First-principles data

r2SCAN+rVV10 predicts that cubic InPdCoSc [F-43m] has a volume of 16 Å³ per atom.
OFR2 predicts that Nb5AlC2 [P-6m2] (remark: doubtful: it includes the strain energy of another functional's geometry) has a formation energy of -0.5 eV per atom.
revTPSS gives orthorhombic CrB4 [Immm] a computed band gap of 0.0 eV.
HISS gives cubic Ag8B3C [Pm-3m] a density of states within about 0.4 eV of the Fermi level of 0.360 states/eV per atom.
vdW-DF-cx gives tetragonal Ir2TaMg [I4/mmm] a density of states within about 0.2 eV of the Fermi level of 0.249 states/eV per atom and a mean Fermi velocity of 7.346 10⁵ m/s.
HISS predicts that Sc2IrPd [P4/mmm] (remark: doubtful: differences from other cells or methods may come from unequal k-meshes, smearings or other settings; without LO-TO splitting) has a highest zone-center phonon frequency of 329 cm⁻¹.
r2SCAN+rVV10 predicts that ZrRu6Si4 [P-6m2] has a formation energy of -0.6 eV per atom.
PBEsol+DMFT gives Pt3Pd [Pm-3m] a computed band gap of 0.0 eV.
MS2 gives CuSnBi [P63mc] (remark: doubtful: it includes the strain energy of another functional's geometry) a formation energy of 0.1 eV per atom.
SOGGA predicts that CaZrHf2O7 [C2] (remark: doubtful: it includes the strain energy of another functional's geometry) has a formation energy of -3.4 eV per atom.
r2SCAN gives cubic AlZnRh2 [Fm-3m] (+1% uniaxial strain parallel to [001]) a density of states within about 0.2 eV of the Fermi level of 0.266 states/eV per atom, a mean Fermi velocity of 8.136 10⁵ m/s, an energy relative to the unstrained cell of 0.936 meV/atom and a uniaxial stress, positive in tension of 2.258 GPa.
r2SCAN predicts that orthorhombic InAgCu4 [Cmmm] has a formation energy of 0.0 eV per atom.